DFT results

With HSE06, we obtain for a sheet of hafnium titanium sulfide Hf₃TiS₈ [P3̄m1] (1 ML) a conduction band minimum below the vacuum level of 5.24 eV.
With HSE06, we obtain for a sheet of ZrNCl [R-3m] (2 layers) a conduction band minimum below the vacuum level of 4.45 eV.
With r2SCAN, we obtain for neutral Si on the P site (site 1 of 3) in a sheet of SiP (36-atom simulation cell) (remark: doubtful) a conduction band minimum below the vacuum level of 4.90 eV.
Calculations on the (112̄0) surface plane of potassium magnesium arsenide KMgAs [P6₃mc] (6.7 Å thin film) with HSE06@PBE yield a conduction band minimum below the vacuum level of 2.84 eV.
With r²SCAN+rVV10, we obtain for the (110) surface plane of galena (PbS) (18.8 Å thin film) a conduction band minimum below the vacuum level of 4.04 eV. In experiments on PbS (Fm-3m), the electron affinity is 4.6 eV (300 K).
With r2SCAN, we obtain for the (101̄0) surface plane of LiSbTe₂ [P3̄m1] (11.1 Å thin film) a conduction band minimum below the vacuum level of 4.14 eV.
With HSE06@PBE, we obtain for the (112̄0) surface plane of lithium niobium sulfide LiNbS₃ [R3c] (12.6 Å thin film) a conduction band minimum below the vacuum level of 4.74 eV.
With PW91, we obtain for the (101̄0) surface plane of cadmium zinc sulfide CdZnS₂ [P6₃mc] (10.4 Å thin film) a conduction band minimum below the vacuum level of 4.57 eV.
With r2SCAN, we obtain for a sheet of In₂TeSe [P6₃mc] (N = 3 layers) (remark: doubtful) a conduction band minimum below the vacuum level of 4.15 eV.
With HSE06@PBE, we obtain for the (112̄0) surface plane of lead zinc sulfide PbZnS₂ [R3m] (3.9 Å thin film) a conduction band minimum below the vacuum level of 3.04 eV.
With PBE, we obtain for the (112̄0) surface plane of InBP₂ [P3m1] (3.7 Å thin film) a conduction band minimum below the vacuum level of 4.35 eV.
With PBE, we obtain for the (010) surface plane of SnGeSi [Cm] (hydrogen-terminated film, 6.3 Å thick) a conduction band minimum below the vacuum level of 3.39 eV.
With r2SCAN, we obtain for the (010) surface of SnGe2SeTe2 [Cm] (10.4 Å film) a conduction band minimum below the vacuum level of 4.11 eV.
Calculations on the (100) surface plane of niobium phosphide NbP [I4₁md] (10.0 Å thin film) with HSE06 (remark: doubtful: the step to a band edge, which was taken from another method's bands, may not hold here) yield a conduction band minimum below the vacuum level of 4.70 eV.
Calculations on the (11-20) surface of GaAlN2 [R3m] (4.7 Å film) with PBE0@PBE yield a conduction band minimum below the vacuum level of 3.32 eV.
Calculations on a sheet of indium telluride In₂Te₅ [Cmc2₁] (N = 2 layers) with PBE0@PBE yield a conduction band minimum below the vacuum level of 3.52 eV.
Calculations on a sheet of 2H-WSSe [P63mc] (3 layers) with r²SCAN+rVV10 (remark: doubtful) yield a conduction band minimum below the vacuum level of 3.40 eV.
Calculations on the (010) surface plane of indium aluminum gallium sulfide InAlGa₂S₆ [Cm] (5.5 Å thin film) with PW91 yield a conduction band minimum below the vacuum level of 4.19 eV.
Calculations on the (112̄0) surface plane of SnGe₂Se₂Te [P3m1] (6.2 Å thin film) with HSE06@PBE yield a conduction band minimum below the vacuum level of 4.09 eV.
With PBE+rVV10L, we obtain for the (010) surface plane of alpha-SnS [Pnma] (6.0 Å thin film) a conduction band minimum below the vacuum level of 4.32 eV. In experiments on SnS (Pnma), the electron affinity is 3.65 eV (single crystal, 300 K, XPS and IPES).
With HSE03, we obtain for a sheet of Ge₂AsP a conduction band minimum below the vacuum level of 3.75 eV.
With LDA, we obtain for a sheet of SnSSe [P3m1] (4 layers) (remark: doubtful) a conduction band minimum below the vacuum level of 5.90 eV.
Calculations on a sheet of TiSSe [P3̄m1] (1 ML) with LDA (remark: doubtful: the reference from which the result counts may be unsound) yield a conduction band minimum below the vacuum level of 5.96 eV.
With r2SCAN, we obtain for the (101̄0) surface plane of cadmium zinc selenide CdZn₂Se₃ [P6₃mc] (10.6 Å thin film) a conduction band minimum below the vacuum level of 4.03 eV.
Calculations on a sheet of HfSSe with revTPSS (remark: doubtful) yield a conduction band minimum below the vacuum level of 5.05 eV.
With HSE06@PBE, we obtain for the (112̄0) surface plane of sodium niobium oxide NaNbO₃ [R3c] (10.8 Å thin film) a conduction band minimum below the vacuum level of 3.20 eV.
Calculations on the (100) surface of InGaAl2N4 [I-4] (11.4 Å film) with PBEsol yield a conduction band minimum below the vacuum level of 4.43 eV.
With PBEsol, we obtain for the (010) surface plane of TiSiN₂O [Cc] (8.7 Å thin film) a conduction band minimum below the vacuum level of 3.36 eV.
Calculations on the (112̄0) surface plane of lead tin selenide PbSnSe₂ [R3̄m] (8.5 Å thin film) with PBEsol yield a conduction band minimum below the vacuum level of 3.80 eV.
Calculations on the (112̄0) surface plane of NiAs₂O₆ [P3̄1m] (7.3 Å thin film) with PBE yield a conduction band minimum below the vacuum level of 6.06 eV.
With LDA, we obtain for the (010) surface plane of SnSiO₄ [Cmmm] (12.8 Å thin film) a conduction band minimum below the vacuum level of 5.95 eV.
Calculations on the (11-20) surface of CaCd2As2 [P-3m1] (6.7 Å film) with PBE yield a conduction band minimum below the vacuum level of 4.21 eV.